First-principles data

With r2SCAN, we obtain for Li6TaTe3SeI3 in R3 a net moment of 0.00 μB/atom.

With r2SCAN+rVV10, we obtain for tetragonal TlAlTe2 in I4/mcm, no. 140 a net moment of 0.00 μB/atom.

With r2SCAN+rVV10, we obtain for orthorhombic LiBeP in Pnma, no. 62 a net moment of 0.00 μB/atom.

Calculations on orthorhombic Mg3In3As3Se2S in Pmm2, no. 25 with HSE06 yield a net moment of 0.00 μB/atom.